Computed values

Fe5Pt in R-3m, #166, (11-20)-oriented surface, 5.8 Å film / HSE06 (remark: not the ground state) / density of states within about 0.2 eV of the Fermi energy 0.307 states/eV per atom / spin polarization around the Fermi energy -25.39 % / maximum local spin moment 3.463 μB
CoPd3 in P4/mmm, #123 / HSE06 / density of states within about 0.2 eV of the Fermi energy 0.302 states/eV per atom / spin polarization around the Fermi energy -19.24 % / maximum local spin moment 2.471 μB; vs measured: CoPd3 (phase not stated): ordered moment = 2 μB (for Co, neutron diffraction)
CuTe2Se2 in C2/c, #15 / LDA / density of states within about 0.2 eV of the Fermi energy 0.403 states/eV per atom
SrLaZn2Si2 in P-3m1, #164, (11-20)-oriented surface, 10.5 Å film / r²SCAN+D4 / density of states within about 0.2 eV of the Fermi energy 0.485 states/eV per atom
AuAl in Pnma, (010) surface, 7.0 Å film / PBEsol (remark: doubtful) / density of states within about 0.2 eV of the Fermi energy 0.316 states/eV per atom
Fe5Co3Pd2 in P4/mmm, #123, (1 0 1)-oriented surface, 10.8 Å film / PBEsol / density of states within about 0.2 eV of the Fermi energy 0.741 states/eV per atom / spin polarization around the Fermi energy -57.71 %
RuPt in P4/nmm, #129, (1 1 0)-oriented surface, 5.7 Å film / r²SCAN (remark: doubtful) / density of states within about 0.2 eV of the Fermi energy 1.019 states/eV per atom
W3Cr2 in P4/mmm, #123, (1 1 0)-oriented surface, 8.6 Å film / PBEsol / density of states within about 0.2 eV of the Fermi energy 0.981 states/eV per atom
CaNiAl in Pbcm, #57, (0 1 0)-oriented surface, 7.5 Å film / r²SCAN / density of states within about 0.2 eV of the Fermi energy 0.440 states/eV per atom
SrLa5Au6 in Cmmm, #65, (0 1 0)-oriented surface, 7.9 Å film / r²SCAN / density of states within about 0.2 eV of the Fermi energy 0.885 states/eV per atom
Ca2MgNi2 in Immm / r²SCAN+rVV10 / density of states within about 0.2 eV of the Fermi energy 0.468 states/eV per atom
NiAg2Cu4 in I4mm, #107, (1 0 0)-oriented surface, 5.5 Å film / r²SCAN / density of states within about 0.2 eV of the Fermi energy 0.496 states/eV per atom
PuOs2Si2 in I4/mmm, #139, (1 0 0)-oriented surface, 4.1 Å film / LDA / density of states within about 0.2 eV of the Fermi energy 2.061 states/eV per atom / spin polarization around the Fermi energy 58.18 %
Mg3Sc4Ru in P4/mmm, (110) surface, 9.1 Å film / BEEF-vdW / density of states within about 0.2 eV of the Fermi energy 1.183 states/eV per atom
Au5Cu, slab cut parallel to the (010) plane, about 8 Å thick ({11-20} on the underlying hexagonal axes), with Li for the outermost Au / HSE06 / density of states within about 0.2 eV of the Fermi energy 0.288 states/eV per atom
La3Au2As4, slab cut parallel to the (010) plane, about 8 Å thick (on the ordered crystal's own axes) / PBEsol / density of states within about 0.2 eV of the Fermi energy 0.312 states/eV per atom